1. wurtzite GaN with 4.17% Mg and 4.17% Hf on the cation sublattice, zero pressure, one Ga44Mg2Hf2N48 SQS: r2SCAN meta-GGA (remark: not checked against measurements) k_t² 2.1 %
2. wurtzite GaN with Ca on 8.33% of the cation sites and Si on 8.33% of the cation sites, (0001) film at -2% biaxial strain, one quasi-random Ga40Ca4Si4N48 cell: DFT-LDA (remark: not checked against measurements) k_t² 0.7 %
3. wurtzite GaN with Y on 4.17% of the cation sites, stress-free, one quasi-random Ga46Y2N48 cell: HSE06 hybrid DFT (remark: not checked against measurements) k_t² 2.3 %
4. wurtzite Al0.67Sc0.33N co-doped with Be on 2.08% of cation sites and O on 2.08% of anion sites, zero pressure, one Al31Sc16BeN47O SQS: r2SCAN+rVV10 (remark: this method missed its lab check) k_t² 21.9 %
5. wurtzite AlN with 4.17% B and 4.17% Y on the cation sublattice, zero pressure, one Al44B2Y2N48 SQS: r2SCAN meta-GGA (remark: the same calculation in r2SCAN+rVV10 missed its lab check) k_t² 6.6 %
6. B-doped wurtzite Al0.67Sc0.33N with B on 16.7% of cation sites, (0001) layer biaxially strained by +3%, one Al24Sc16B8N48 quasirandom cell, no configurational averaging: DFT-LDA (remark: the same calculation in r2SCAN+rVV10 missed its lab check) k_t² 26.3 %
7. wurtzite GaN with 12.5% Mg and 12.5% Ti on the cation sublattice, zero pressure, one Ga36Mg6Ti6N48 SQS: HSE06 hybrid DFT (remark: not checked against measurements) k_t² 3.2 %
8. wurtzite Al0.75Sc0.25N with Gd on 12.5% of the cation sites, stress-free, one quasi-random Al30Sc12Gd6N48 cell: HSE06 hybrid DFT (remark: the same calculation in r2SCAN+rVV10 missed its lab check) k_t² 19.0 %
9. wurtzite AlN doped with La (16.7% of all cation sites), with the dopants filling adjacent c-planes in sequence, relaxed lattice, Al40La8N48 simulation cell: DFT (PBEsol) (remark: the same calculation in r2SCAN+rVV10 missed its lab check) k_t² 6.8 %
10. wurtzite AlN with 8.33% Mg and 4.17% V on the cation sublattice, zero pressure, one Al42Mg4V2N48 SQS: HSE06 hybrid DFT (remark: the same calculation in r2SCAN+rVV10 missed its lab check) k_t² 7.4 %
11. wurtzite AlN with Lu on 16.7% of the cation sites, (0001) film at +2% biaxial strain, one quasi-random Al40Lu8N48 cell: DFT-LDA (remark: the same calculation in r2SCAN+rVV10 missed its lab check) k_t² 21.0 %
12. wurtzite AlN with 8.33% Ca and 8.33% Ti on the cation sublattice, (0001) layer biaxially strained by -3%, one Al40Ca4Ti4N48 quasirandom cell, no configurational averaging: r2SCAN+rVV10 (remark: this method missed its lab check) k_t² 3.0 %
13. GaN (wurtzite), Ge content 12.5% of cation sites, compensating cation vacancies 4.17% of cation sites, zero pressure, one Ga40Ge6N48 SQS: r2SCAN+rVV10 (remark: not checked against measurements) k_t² 1.8 %
14. wurtzite BeO with Mg on 16.7% of the cation sites, stress-free, one quasi-random Be40Mg8O48 cell: r2SCAN+rVV10 (remark: not checked against measurements) k_t² 3.7 %
15. La-doped wurtzite GaN with La on 16.7% of cation sites, (0001) layer biaxially strained by +1%, one Ga40La8N48 quasirandom cell, no configurational averaging: r2SCAN+rVV10 (remark: not checked against measurements) k_t² 2.9 %
16. wurtzite ZnO with 4.17% Na and 4.17% B on the cation sublattice, zero pressure, one Zn44Na2B2O48 SQS: DFT (PBEsol) (remark: not checked against measurements) k_t² 6.4 %
17. wurtzite GaN with 16.7% Mg and 16.7% Ge on the cation sublattice, zero pressure, one Ga32Mg8Ge8N48 SQS: r2SCAN meta-GGA (remark: not checked against measurements) k_t² 2.0 %
18. wurtzite AlN with Mg on 8.33% of the cation sites and Si on 8.33% of the cation sites, (0001) film at +2% biaxial strain, one quasi-random Al40Mg4Si4N48 cell: r2SCAN+rVV10 (remark: this method missed its lab check) k_t² 12.2 %
19. wurtzite AlN with 4.17% Li and 8.33% Ti on the cation sublattice, zero pressure, one Al42Ti4Li2N48 SQS: DFT (PBEsol) (remark: the same calculation in r2SCAN+rVV10 missed its lab check) k_t² 9.3 %
20. wurtzite ZnO with 25% Li and 25% Ga on the cation sublattice, zero pressure, one Zn24Li12Ga12O48 SQS: DFT (PBEsol) (remark: not checked against measurements) k_t² 8.8 %
21. wurtzite AlN with 16.7% Mg and 8.33% Ta on the cation sublattice, (0001) layer biaxially strained by +1%, one Al36Mg8Ta4N48 quasirandom cell, no configurational averaging: r2SCAN+rVV10 (remark: this method missed its lab check) k_t² 15.2 %
22. Y-doped wurtzite GaN with Y on 33.3% of cation sites, (0001) layer biaxially strained by -3%, one Ga32Y16N48 quasirandom cell, no configurational averaging: r2SCAN meta-GGA (remark: not checked against measurements) k_t² 2.8 %
23. ZnO (wurtzite), Hf content 4.17% of cation sites, compensating cation vacancies 4.17% of cation sites, zero pressure, one Zn44Hf2O48 SQS: HSE06 hybrid DFT (remark: not checked against measurements) k_t² 3.7 %
24. Y-doped wurtzite GaN with Y on 16.7% of cation sites, (0001) layer biaxially strained by -1%, one Ga40Y8N48 quasirandom cell, no configurational averaging: r2SCAN meta-GGA (remark: not checked against measurements) k_t² 3.4 %
25. Sc-doped wurtzite AlN with Sc on 16.7% of cation sites, (0001) layer biaxially strained by +1%, one Al40Sc8N48 quasirandom cell, no configurational averaging: r2SCAN+rVV10 (remark: this method missed its lab check) k_t² 16.6 %
26. wurtzite Al0.67Sc0.33N with Ca on 6.25% of the cation sites and compensating vacancies on 2.08% of the N sites, zero pressure, one Al29Sc16Ca3N47 SQS: DFT (PBEsol) (remark: the same calculation in r2SCAN+rVV10 missed its lab check) k_t² 22.6 %
27. wurtzite Al0.75Sc0.25N with Gd on 8.33% of the cation sites, stress-free, one quasi-random Al32Sc12Gd4N48 cell: r2SCAN meta-GGA (remark: the same calculation in r2SCAN+rVV10 missed its lab check) k_t² 15.5 %
28. Be-doped wurtzite ZnO with Be on 25% of cation sites, (0001) layer biaxially strained by +3%, one Zn36Be12O48 quasirandom cell, no configurational averaging: DFT (PBEsol) (remark: not checked against measurements) k_t² 12.5 %
29. wurtzite Al0.75Sc0.25N with Ga on 8.33% of the cation sites, (0001) film at +2% biaxial strain, one quasi-random Al32Sc12Ga4N48 cell: r2SCAN+rVV10 (remark: this method missed its lab check) k_t² 23.3 %
30. Gd-doped wurtzite GaN with Gd on 16.7% of cation sites, (0001) layer biaxially strained by +1%, one Ga40Gd8N48 quasirandom cell, no configurational averaging: r2SCAN+rVV10 (remark: not checked against measurements) k_t² 5.9 %
31. Mg-doped wurtzite ZnO with Mg on 16.7% of cation sites, (0001) layer biaxially strained by +1%, one Zn40Mg8O48 quasirandom cell, no configurational averaging: r2SCAN meta-GGA (remark: not checked against measurements) k_t² 12.5 %
32. wurtzite Al0.67Sc0.33N with Ge on 12.5% of the cation sites and compensating vacancies on 4.17% of the cation sites, stress-free, one quasi-random Al24Sc16Ge6N48 cell: DFT-LDA (remark: the same calculation in r2SCAN+rVV10 missed its lab check) k_t² 21.4 %